First-principles data

compound & system & method & remark & EB(Zn 2p3/2) (adsorbate-free surface E_vac = 0, calibrated to one experimental line) [eV] \\
\hline
bare, unpassivated amorphous InGaZnO4 & surface Zn atom (bonded to 3 O, and to N of the adsorbate; 1.5 Å below the adsorbate-free surface's top heavy atom) beside intact adsorbed SiMe3(NMe2), surface concentration Γ = 0.86 nm⁻² & PBEsol ΔSCF on r2SCAN+rVV10 geometries & its lab check passed, but had no case like this; one small patch, and a learned potential made the glass; its calibration, in a metal, may not carry over & 1027.19 \\